| Crystal | Symmetry | Case | Method | Result |
|---|---|---|---|---|
| orthorhombic Ti2Al7 | Fmmm, orthorhombic | - | r2SCAN | volume 15.9 Å³/atom |
| Mg3TeSe2 | Immm | -2% biaxial strain in the (010) plane | PET-OMat-S (machine-learned potential) | energy relative to the unstrained cell 7.452 meV/atom; mean in-plane stress, positive in tension -2.713 GPa |
| orthorhombic SnHg3Se2Te2 | Cmm2, orthorhombic | - | HSE06 | theoretical band gap 0.41 eV |
| tetragonal Zr2Pd2InP | I-42d, tetragonal | biaxially strained by +1.5% in the (100) plane | PBEsol | median energy of the optical transitions 2.372 eV; energy relative to the unstrained cell 4.873 meV/atom; mean in-plane stress, positive in tension 2.686 GPa |